formula & space group & case & method & calculated band gap E$_{g}$ [eV] & observed \\
\hline
wurtzite GaN & P63mc & - & GW (G₀W₀@PBEsol) & 2.85 & band gap = 3.5 eV (bulk) \\
TiMoS$_{4}$ & P$\bar{6}$m2 & - & rev-vdW-DF2 & 0.00 & - \\
GeSi6 & R3m & +1.5% shear strain between [11-20] and [1-100] & DFT-PBE & 0.39 & - \\
Ge3Si3N8 & C2 & -0.5% uniaxial strain along [100] & PBEsol+D3(BJ) & 2.83 & - \\
InGa4N3As2 & R3m & - & DFT (LDA) & 0.00 & - \\
WTiV$_{2}$Se$_{8}$ & C2/m & - & DFT-PBE & 0.00 & - \\
Sc2BiFeO6 & R3 & +4.5% biaxial strain in the (11-20) plane & DFT (LDA) & 0.86 & - \\
SnGeSi2O8 & P1 & -1.5% biaxial strain in the (001) plane & HSE06@PBE & 5.06 & - \\
type-VIII clathrate Si & - & +2.4% uniaxial strain along [001] & PW91 & 1.30 & unstrained Si (Fd-3m): band gap = 1.11 eV (300 K) \\
BaAg$_{2}$ZrTe$_{4}$ & Cmm2 & at 2 GPa & vdW-DF-C09 & 0.64 & - \\
MgZn$_{4}$O$_{5}$ & C2/m & -1.5% biaxial strain in the (001) plane, other dimensions held & DFT (r2SCAN) & 2.22 & Zn0.8Mg0.2O (alloy, wurtzite, P63mc): optical gap = 3.75 eV (film, 300 K, nominal composition, Mg fraction 0.1725 by EDX, Tauc plot of absorption) \\
21R-SiC & R3m & - & SCAN & 2.21 & band gap = 2.86 eV (21R, 4.2 K, indirect, exciton gap (exciton binding energy not added)) \\
wurtzite MgTe & - & - & GW (G₀W₀@PBE) & 3.53 & band gap = 3.49 eV (β, wurtzite, direct) \\
rock-salt KF & - & at 4 GPa & MS2 & 7.15 & KF (Fm-3m) at ambient pressure: band gap = 11.0 eV \\
AlVTe4 & P-6m2 & - & PBE+D3(BJ) & 0.00 & - \\
hexagonal Ni2In & P63/mmc & at 8 GPa & DFT-PBEsol & 0.00 & - \\